Mn₃Fe₃Sn₂N₂ (P4̄m2), +0.8% biaxial strain parallel to (100)
functional: PBE
electronic density of states near the Fermi level (within about 0.2 eV): 0.830 states/eV per atom
near-E_F spin polarization: -6.77 %
max. atomic spin moment m_s: 2.354 Bohr magnetons
strain energy: 0.827 meV/atom
mean biaxial stress (tension positive): 1.736 GPa

ordered Si₀.₅Sn₀.₅ (I4̄m2)
functional: LDA
electronic density of states near the Fermi level (within about 0.2 eV): 0.402 states/eV per atom
average Fermi velocity: 12.49 10⁵ m/s

PdNiAgIn₂ (P3m1), +0.75% biaxial strain parallel to (0001)
functional: PBEsol
electronic density of states near the Fermi level (within about 0.2 eV): 0.516 states/eV per atom
strain energy: 1.234 meV/atom
mean biaxial stress (tension positive): 1.591 GPa

WSnSe4 (P-6m2), +2.4% biaxial strain in the (0001) plane
functional: LAK
electronic density of states near the Fermi level (within about 0.2 eV): 0.111 states/eV per atom

Hf₂WSiC₄ (P3m1), at a pressure of 4 GPa
functional: PBEsol
electronic density of states near the Fermi level (within about 0.2 eV): 0.459 states/eV per atom

InGaNSb (R3m), +1.6% biaxial strain in the (0001) plane
functional: PBEsol
electronic density of states near the Fermi level (within about 0.2 eV): 0.213 states/eV per atom
mean biaxial stress (tension positive): 2.003 GPa

PtAu (P4/mmm), -0.5% biaxial strain parallel to (110)
functional: PBEsol
electronic density of states near the Fermi level (within about 0.2 eV): 0.837 states/eV per atom
average Fermi velocity: 4.842 10⁵ m/s
strain energy: 0.287 meV/atom
mean biaxial stress (tension positive): -0.646 GPa

TiPtS₂Se₂ (P3̄m1)
functional: LDA
electronic density of states near the Fermi level (within about 0.2 eV): 0.246 states/eV per atom

MoReSe₄ (P6̄m2)
functional: revPBE
electronic density of states near the Fermi level (within about 0.2 eV): 0.558 states/eV per atom
near-E_F spin polarization: 17.14 %
max. atomic spin moment m_s: 0.374 Bohr magnetons

Sc5Nb (Pmm2)
functional: PBE
electronic density of states near the Fermi level (within about 0.2 eV): 1.416 states/eV per atom

Ag₅CuSn₂ (Pmm2), -0.5% axial strain in the [010] direction
functional: PW91
electronic density of states near the Fermi level (within about 0.2 eV): 0.286 states/eV per atom

Nb₂S₂SeTe (P3m1)
functional: PBE
electronic density of states near the Fermi level (within about 0.2 eV): 1.019 states/eV per atom

W₄Re (R3̄m)
functional: SCAN
electronic density of states near the Fermi level (within about 0.2 eV): 0.582 states/eV per atom

VNbSiN (R3m)
functional: PBE
electronic density of states near the Fermi level (within about 0.2 eV): 0.947 states/eV per atom
average Fermi velocity: 2.964 10⁵ m/s

BeSiN₂ (beryllium silicon nitride) (P6̄m2)
functional: PBEsol
electronic density of states near the Fermi level (within about 0.2 eV): 0.108 states/eV per atom

W₄N₃ (I4/mmm), at a pressure of 4 GPa
functional: r2SCAN
electronic density of states near the Fermi level (within about 0.2 eV): 0.688 states/eV per atom